Calculations on an In atom (bonded to 6 O; 3.96 Å from the defect) at interstitial H (charge -1; as a hydroxyl; nearest metals Ga at 2.3 Å, In at 2.8 Å, In at 2.9 Å, In at 3.2 Å and In at 3.3 Å) in amorphous form of InGaZnO4 with HSE06 on r2SCAN geometries (remark: such values missed their lab check, which had only other elements; a learned potential made the glass; it may ionize in a larger cell; metals trap two of the electrons, and in HSE06 such forms are almost never as stable as charge +1) yield a QCC C_Q for In-115 of 140 MHz.